Computed values

CrIr in P4/mmm
functional: r2SCAN
remark: doubtful: a missing or small moment may come from starting with too little spin, or none
elastic stiffness coefficient c13: 234.2 GPa
elastic stiffness coefficient c33: 519.4 GPa
elastic stiffness coefficient c44: 233.4 GPa

rhombohedral CaCu2In in R-3m
functional: PBEsol
elastic stiffness coefficient c13: 21.15 GPa
elastic stiffness coefficient c33: 44.73 GPa
elastic stiffness coefficient c44: 19.53 GPa
ν (Hill average): 0.271
polycrystalline longitudinal sound velocity: 3.863 km s⁻¹
shear sound speed (polycrystalline): 2.164 km s⁻¹

hexagonal WAu2 in P6/mmm
functional: r2SCAN
elastic stiffness coefficient c13: 117.9 GPa
elastic stiffness coefficient c33: 523.7 GPa
elastic stiffness coefficient c44: 33.58 GPa
ν (Hill average): 0.376
polycrystalline longitudinal sound velocity: 4.014 km s⁻¹
shear sound speed (polycrystalline): 1.791 km s⁻¹

trigonal CrTiSiC3 in P3m1, lattice fixed to that of WTiSiC3
functional: PBEsol
elastic stiffness coefficient c13: 66.14 GPa
elastic stiffness coefficient c33: 270.6 GPa
elastic stiffness coefficient c44: 9.92 GPa
largest atomic spin magnetic moment: 1.522 μ_B
ν (Hill average): 0.366